Formula; Symmetry; System; Method; Remark; Result
CrB-type YbSi; -; -; LDA (VWN); -; average electron speed at the Fermi level 1.071 10⁵ m/s
rhombohedral Ca2TiSnO6; R3m, No. 160; -; MACE-MPA-0 (machine-learned potential); -; lowest optical phonon frequency at Γ (imaginary shown as negative) -212.4 cm-1
lead monoxide (PbO); -; free-standing 2D crystal; GGA-PBEsol; -; electron affinity (EA) 2.07 eV
tetragonal W7Mo; P-4m2, No. 115; uniaxial strain ε = -1.5% along [110]; PET-OMat-S (machine-learned potential); -; "energy relative to the unstrained structure 3.281 meV per atom; applied uniaxial stress (σ > 0 for tension) -4.335 GPa"
MnZrPTe2; -; free-standing 2D crystal; DFT-LDA; -; magnetic moment per atom 0.34 μB per atom
LiZnPS4; I-4; at 1 GPa; PET-OMat-S (machine-learned potential); without LO-TO splitting; ω_max(Γ) 533 cm-1
MgZnNI; R3m; -; r2SCAN meta-GGA; -; heat of formation -0.41 eV/atom
RuFe3Si4; R3; +0.5% biaxial strain in the (0001) plane; PET-OMat-S (machine-learned potential); -; V/N 11.7 Å³ per atom